Calculated properties

| compound | symmetry | functional | remark | result |
|---|---|---|---|---|
| CuHfInS4 | Imma | r²SCAN | - | bulk modulus B 82 GPa |
| As2Hg | C2/m | r²SCAN+rVV10 | - | distance between nearest arsenic atoms 2.47 angstrom; dNN(Hg–As) 2.62 angstrom |
| AlBiO3 | P2_1/c | r²SCAN shifted to the HSE06 gap | - | direct optical absorption onset E_onset at 1 μm⁻¹ 4.55 eV; calculated absorption onset relative to the band gap 0.40 eV; direct optical absorption onset E_onset at 10 μm⁻¹ 4.81 eV; direct contribution to the absorption coefficient at 589 nm 0.00 per μm; ideal solar cell efficiency for a 0.5 μm thick absorber with direct absorption only 0.0 % |
| BiTiZr4 | C2/c | r²SCAN | - | ε″ (interband, 3 eV) 16; ε″ (interband, 5 eV) 9.5 |
| Ce5P4S | Immm | r²SCAN | - | ΔEf -1.91 eV atom⁻¹ |
| AuIn2Zr3 | P4/mmm | r²SCAN | metallic, and in good metals electrons carry most of the heat | Pugh's ductility index (B/G) 2.17; longitudinal wave velocity 4.42 km/s; shear-wave speed cs 2.36 km/s; Debye velocity 2.64 km/s; TD 284 K; minimum phonon thermal conductivity 0.67 W/mK |
| AuBr2I2Rb | P2_1/c | r²SCAN+rVV10 | - | average volume per atom 35.7 Å^3/atom |
| Cl4CsNiRb | P2_1/m | r²SCAN+U+rVV10 | - | calculated bandgap energy 2.93 eV |